We ran DFT-PBEsol on an aluminum atom occupying a gallium lattice site in Ba2PtPdGa6 intermetallic (R-3m) (substituted fraction x = 1/18) and found that its substitution energy is 0.0 eV. We ran rVV10 on a platinum atom occupying a copper lattice site in orthorhombic copper germanate (substituted fraction x = 1/6) (remark: not the ground state) and found that its substitution energy is 1.1 eV. We ran DFT (r2SCAN) on an aluminum atom occupying a cadmium lattice site in α-cadmium diphosphide (substituted fraction x = 1/8) and found that its substitution energy is 0.5 eV. When a magnesium atom occupying a lithium lattice site in lithium peroxide (LiO) (P4_2/mnm) (substituted fraction x = 1/16) is calculated with MACE-MPA-0 (machine-learned potential), the substitution energy is -1.3 eV. When a hafnium atom occupying a scandium lattice site in CSc6Si2 (Fm-3m) (substituted fraction x = 1/24) is calculated with DFT-PBEsol, the substitution energy is 0.3 eV. We ran mBEEF on a ruthenium atom occupying a nickel lattice site in δ-Al3Ni2 (substituted fraction x = 1/12) (remark: doubtful: it includes the strain energy of another functional's geometry) and found that its substitution energy is 0.5 eV. When a tantalum atom occupying a niobium lattice site (site 3 of 6) in Nb3S5 (niobium sulfide) (P1) (substituted fraction x = 1/12) is calculated with GAM (remark: doubtful: it includes the strain energy of another functional's geometry), the substitution energy is 0.2 eV. When Cl substituting for Se (site 3 of 3) in Cd2Hg3Se3Te2 (Cm) (1 in 9) is calculated with hybrid DFT (HSE06) (remark: doubtful), the substitution energy is -0.2 eV.